With HSE06 ΔSCF on r²SCAN+rVV10 geometries, we obtain for an N atom (in C7H12HfNO2; bonded to 2 C and Hf; accepting an H bond from O) of the adsorbed product of the step O-Hf(C5H5)(NMe2)2* + H2O2 → O-Hf(C5H5)(NMe2)(OOH)* + HNMe2 (earlier: HfCp(NMe2)3 binds at O-H and loses NMe2 as HNMe2) on α-cristobalite SiO2(101) with 4.9 single silanols per nm² (coverage 0.61 per nm²) (remark: not checked against measurements; the product may have lower forms) a XPS N 1s chemical shift referenced to N bonded to 2 C and one Hf in gaseous tris(dimethylamido)cyclopentadienylhafnium of 0.29 eV.